We ran GGA-PBE on Ga2 In2 K1 [No. 139] and found that its density of electronic states g(E) within roughly 0.4 eV on either side of the Fermi level is 0.315 states/eV per atom.
When A15 Ta3Au is calculated with r²SCAN (remark: doubtful), the density of electronic states g(E) within roughly 0.4 eV on either side of the Fermi level is 1.062 states/eV per atom.
When the point defect As(S) (site 3 of 4) in Mo3 Re1 S8 [No. 25] (12.5% As-doped) is calculated with rev-vdW-DF2, the density of electronic states g(E) within roughly 0.4 eV on either side of the Fermi level is 0.020 states/eV per atom.
We ran r2SCAN+rVV10 on Al2 Nb1 Ru4 Ti1 [No. 123] and found that its density of electronic states g(E) within roughly 0.4 eV on either side of the Fermi level is 0.612 states/eV per atom.
We ran r²SCAN on the point defect V(O)⁰ (next to 1 Hf, 1 Ta and 2 Zr) in Hf1 O8 Ta2 Zr1 [No. 6] (24 atoms/cell) and found that its density of electronic states g(E) within roughly 0.4 eV on either side of the Fermi level is 0.324 states/eV per atom.
We ran GGA-PBE on the point defect V(W)⁰ in Pt1 W1 [No. 123] (32 atoms/cell) and found that its density of electronic states g(E) within roughly 0.4 eV on either side of the Fermi level is 0.760 states/eV per atom.
We ran GFN1-xTB (tight binding) on the point defect Ga(Ge) (site 2 of 5) in ordered Ge1.25Si0.75C [No. 6] (20% Ga-doped) and found that its density of electronic states g(E) within roughly 0.4 eV on either side of the Fermi level is 0.161 states/eV per atom.
When the point defect Ge(As) in famatinite-type Cu3AsSe4 (substituted fraction x = 1/4) is calculated with GGA-PBE, the density of electronic states g(E) within roughly 0.4 eV on either side of the Fermi level is 0.434 states/eV per atom.
We ran GGA-PBE on the point defect Li(Cu) in Al4 Cu1 Ti1 [No. 65] (substituted fraction x = 1/4) and found that its density of electronic states g(E) within roughly 0.4 eV on either side of the Fermi level is 0.490 states/eV per atom.
When a neutral Nb-on-S antisite in a sheet of NbS2 (36-atom cell) is calculated with GFN1-xTB (tight binding), the density of electronic states g(E) within roughly 0.4 eV on either side of the Fermi level is 0.985 states/eV per atom.
We ran DFT-LDA on the point defect V(Ru)⁰ in Al4 Cu1 Ru1 [No. 166] (24 atoms/cell) and found that its density of electronic states g(E) within roughly 0.4 eV on either side of the Fermi level is 0.384 states/eV per atom.
We ran GGA-PBEsol on a neutral B interstitial in AuBe [P213] (32-atom cell) and found that its density of electronic states g(E) within roughly 0.4 eV on either side of the Fermi level is 0.147 states/eV per atom.